Computed values

rev-vdW-DF2 predicts that KSrLa3Te10 [I4mm] has a volume of 33 Å3/atom. HSE06 predicts that Be2Si2C3 [I-4m2] has a volume of 9 Å3/atom. r2SCAN gives the (001) surface of NaZnP [P4/nmm] a surface energy of 0.3 J m⁻². r2SCAN predicts that Hf2N [P42/mnm] has a theoretical band-gap energy of 0.0 eV.